When gaseous OsCp2⁺ (doublet, cation of: bis(cyclopentadienyl)osmium) is calculated with ωB97X-D3(BJ), the minimum center–ligand bond length r(Os–C) is 2.181 Å, the maximum centre-to-ligand Os–C distance is 2.275 Å and the Cp–Os–Cp bond angle is 180 °.

We ran transition-state theory on optB88-vdW//r2SCAN+rVV10 on HfCl4 adsorbed on a full inhibitor layer of ethanol (bound by EtOH + OH* → C2H5O* + H2O; 4.5 per nm²) on hydroxylated m-ZrO₂(1̄11) with 4.5 bridging OH/nm² (1.33 nm² cell, gas at 10 Pa) (remark: not checked against measurements; with estimated vibrations) and found that its log10 θ_eq of the intact molecule at 250 °C, neglecting reactions is -8.2.

When an H atom (neighbours Zn at 1.78 Å (which has 4 O); nearest O at 2.09 and 2.16 Å) with the most spin in its sphere at interstitial H (charge 0; as H on metal; nearest metals Zn at 1.8 Å, Ga at 2.6 Å, Zn at 2.8 Å, In at 2.8 Å and In at 3.1 Å) in non-crystalline In–Ga–Zn oxide with [In]:[Ga]:[Zn] = 4:2:3 is calculated with HSE06 on r2SCAN geometries (remark: a learned potential made the glass; the structure isn't a minimum in HSE06; this form is never the stable one in HSE06), the isotropic part of the ¹H hyperfine tensor is 1035 MHz, the principal value of A(¹H) with the smallest magnitude is 1031 MHz, the second-strongest principal hyperfine coupling to the hydrogen-1 nucleus is 1036 MHz and the ¹H hyperfine interaction along the principal axis of strongest coupling is 1038 MHz.

We ran r2SCAN-D4//ωB97X-D3(BJ) on the gas-phase dissociative electron attachment e⁻ + SnH2Cl2 → SnH2Cl + Cl⁻ (remark: not checked against measurements) and found that its thermochemical threshold E_th(0 K) is 0.27 eV.

When an isolated neutral Fe–Re atom pair (lowest electronic state found, relative to the separate atoms) is calculated with scalar-relativistic MP2 (remark: not checked against measurements; lacks spin-orbit coupling, which matters here), the V(r = 1 Å) is 129.3 eV, the V(r = 1.1 Å) is 74.32 eV, the V(r = 1.2 Å) is 40.99 eV and the V(r = 2 Å) is 1.504 eV.

When the reaction Hf-O-H* + ZnEt2 → Hf-O-ZnEt* + C2H6 (next cycle's ligand exchange; following O-H* + HfCl4 → O-HfCl3* + HCl and then O-HfCl3* + H2O → O-HfCl2(OH)* + HCl and then O-HfCl2(OH)* + H2O → O-HfCl(OH)2* + HCl and then O-HfCl(OH)2* + H2O → O-Hf(OH)3* + HCl; the grafted Hf is bonded to one O and one OH of the surface) on α-cristobalite SiO₂(101) with 4.9 Q3 silanols (single Si-OH) per nm² (1.63 nm² cell) is calculated with HSE06-D3(BJ)//r2SCAN+rVV10 (remark: r2SCAN+rVV10 missed its lab check on barriers), the barrier height referenced to the adsorbed state is 0.90 eV, the transition state energy with respect to the isolated reactants is 0.13 eV, the energy barrier of the reverse surface reaction, from adsorbed products is 1.69 eV and the overall energy barrier including desorption (largest rise from any state to a later one) is 0.90 eV.

When AlMe3 adsorbed on 4H-SiC(0001), with one H on each top Si atom (coverage 1.02 per nm², intact) is calculated with r2SCAN+rVV10 (remark: not checked against measurements), the ΔE_ads relative to ½ Al2(CH3)6(g) is 0.19 eV.

When PF₃ on the (111) surface of platinum is calculated with optB88-vdW//rev-vdW-DF2 (remark: the same calculation in rev-vdW-DF2 missed its lab check), the adsorbate binding energy (negative = attractive) is -1.72 eV and the E_f [HF(g)/PH₃(g)/H₂(g) reference] is -3.26 eV.

When an aluminum vacancy defect in α-Al₂O₃ (R3̄c) (charge +3, spin 2, about C1 symmetry, nucleus: O with 4 Al at 1.89 to 2.05 Å, 4.46 Å from the atom with the most spin) is calculated with hybrid DFT (HSE06) (remark: a lower, rearranged state exists; the state is in doubt; the ground state is unsure), the N_p↑ − N_p↓ in the atom's PAW sphere is 0.217 electrons.

We ran DD-PBE0 on a single F-for-O substitution in an amorphous oxide with cation composition In:Ga:Zn = 2:1:3 (at an O site originally bonded to Zn at 1.89 Å, In at 2.05 Å, In at 2.12 Å, Fermi level at the conduction band minimum, against ½F2 and ½O2) (remark: a learned potential made the glass; not checked against measurements; one site in one model) and found that its formation energy of the defect in the +1 charge state is -1.35 eV.

We ran PW6B95-D3(BJ)//ωB97X-D3(BJ) on the reactant complex of the gas-phase reaction Al(CH3CH(CH3)O)(CH3)2 + Si(NH2)(OSiH3)3 → Al(NHSi(OSiH3)3)(CH3)2 + CH3CH(CH3)OH (singlet; second reactant: a molecular model of an amino group on oxide; surface modeled: silicon oxynitride) (remark: not checked against measurements) and found that its relative enthalpy ΔH at 298 K (isolated reactants taken as zero) is -118.6 kJ mol⁻¹.

When an O atom (bonded to 2 In and 1 Ga; 3.08 Å from the defect) at interstitial H (charge -1; as H on metal; nearest metals Zn at 1.7 Å, Ga at 1.7 Å, Ga at 3.1 Å, In at 3.4 Å and In at 3.4 Å) in InGaZnO₄ in the amorphous phase is calculated with LAK on r2SCAN geometries (remark: such values missed their lab check; a learned potential made the glass; usually not the lowest form at this charge; includes a lasting rearrangement of the glass), the C_Q (e²qQ/h) of ¹⁷O is 5.46 MHz.